Computed values

crystal; symmetry; case; method; result
Al3 As4 Ga5 Sb4; Cm; -; DFT-r2SCAN; "unit-cell edge length a 27.38 Å; unit cell dimension b 4.182 Å; length of lattice vector c 7.247 Å"
Al5 As6 In1; R3; neutral vacancy on the As sublattice (V_As) (site 3 of 4), simulation box of 24 atoms; TPSSh; "computed energy gap between occupied and unoccupied states 0.000 eV; maximum atom-resolved spin moment 0.083 μB"
Au5 In1 Pd1 Sb1; Amm2; -; PBEsol+DMFT; computed band-gap energy 0.00 eV
Cd2 S3 Se3 Zn4; Pm; In substitutional on Zn (In_Zn) (site 1 of 4), 1-in-8 replacement; SevenNet-l3i5+D3(BJ) (machine-learned potential); substitution energy 0.42 eV